Simulation summary

Formula & Case & Method & Remark & log10 of the Cu(111)/SiO₂ uptake rate ratio at 150 °C & log10 of the Cu(111)/SiO₂ uptake rate ratio at 250 °C & log10 of the Cu(111)/SiO₂ uptake rate ratio at 350 °C \\
\hline
bare Cu(111) versus amorphous SiO2 with 4.1 OH per nm² & initial uptake of (cyclopentadienyl)tris(dimethylamido)hafnium after the inhibitor hexafluoroacetylacetone (enol) (100 Pa; a layer with a one-molecule gap in each cell wherever it stays), precursor at 10 Pa & transition-state theory on optB88-vdW//r²SCAN+rVV10 (no better than guessing on published processes) & r2SCAN+rVV10 missed its lab check on sticking probabilities; first steps on ideal surfaces, not a film's selectivity; one patch of a glass that a learned potential made; the slab has a lower form; this approach missed its lab check on selectivity; uptake on Cu(111) may be too high & 0.0 & -0.8 & -1.6 \\